First-principles data

Crystal	System	Method	Remark	Result
otherwise adsorbate-free Si(001)-(2×1)	reaction SH* → S* + H* (decomposition of an adsorbed fragment; the group's H moves to a surface Si atom that is two bonds from its site, and its S atom bonds to a surface Si atom that is two bonds from its site) at the two atoms of one dimer (Si-SH and Si-H), 2.36 nm² surface cell	transition-state theory on rev-vdW-DF2//r²SCAN+rVV10	r2SCAN+rVV10 missed its lab check on barriers; a spin crossing wasn't calculated	log10 of the rate constant of crossing the barrier in s⁻¹ (from the start of the path, 400 °C) 8.0; log10 of the rate constant of crossing the barrier in s⁻¹ (from the start of the path, 600 °C) 9.0; log10 of the rate constant of crossing the barrier in s⁻¹ (from the start of the path, 800 °C) 9.6; log10 of the rate constant of crossing the barrier in s⁻¹ (from the start of the path, 1000 °C) 10.1
geminal-silanol-terminated α-quartz SiO2(0001) (9.7 OH nm⁻²)	etch step (*O)SiCl3 + HCl(g) + H2O(g) → *OH + H2O(g) + SiCl4(g) (HCl breaking the last Si-O back bond, with H2O as the proton's relay; once the site has reacted with 1 HCl), 1.44 nm² surface cell	transition-state theory on RPBE//r²SCAN+rVV10	r2SCAN+rVV10 missed its lab check on barriers; a lower adsorbed state, with the proton already passed, may exist	log10 of the rate constant of crossing the barrier in s⁻¹ (from the adsorbed state, 25 °C) -12.9; log10 of the rate constant of crossing the barrier in s⁻¹ (from the adsorbed state, 250 °C) -2.0; log10 of the rate constant of crossing the barrier in s⁻¹ (from the adsorbed state, 600 °C) 3.9
otherwise passivated Si(110):H surface	reaction SiH2CH3* + H* → SiH2* + CH4(g) (elimination from an adsorbed fragment; the group's CH3 leaves with the other site's H) at two bonded surface atoms (Ge-SiH2CH3 and Ge-H), 1.25 nm² supercell	transition-state theory on r²SCAN+rVV10	not checked against measurements	log10 of the rate constant of crossing the barrier in s⁻¹ (from the start of the path, 400 °C) -5.3; log10 of the rate constant of crossing the barrier in s⁻¹ (from the start of the path, 600 °C) -1.0; log10 of the rate constant of crossing the barrier in s⁻¹ (from the start of the path, 800 °C) 1.8; log10 of the rate constant of crossing the barrier in s⁻¹ (from the start of the path, 1000 °C) 3.6